DFT results

r²SCAN run on IrRu3Te6Se2 [R-3], hydrogen in an interstitial position finished: binding energy of one added H atom = -0.29 eV, volume that one added H atom takes up = 4.9 Å³, change of the cell's net moment with one H atom added = 0.00 μB
r²SCAN run on TiZr4HfMg2N8 [C2/m], hydrogen in an interstitial position finished: binding energy of one added H atom = -1.63 eV, volume that one added H atom takes up = 3.1 Å³, change of the cell's net moment with one H atom added = 0.00 μB
r²SCAN run on In2Ti4N [I41/amd], hydrogen in an interstitial position finished: binding energy of one added H atom = -0.11 eV, volume that one added H atom takes up = 2.2 Å³, change of the cell's net moment with one H atom added = 0.21 μB
r2SCAN+rVV10 run on BiLuNa2Te4 [R-3m], hydrogen in an interstitial position finished: binding energy of one added H atom = -1.64 eV, volume that one added H atom takes up = 12.2 Å³, change of the cell's net moment with one H atom added = 0.99 μB